Simulation summary

Task: estimate the B2GP-PLYP-D3(BJ)//ωB97X-D3(BJ) result for the gas-phase dissociation Ta(O)H(OiPr)2 → Ta(O)H(OiPr) + OiPr (remark: not checked against measurements).
Answer: BDE(0 K) 5.58 eV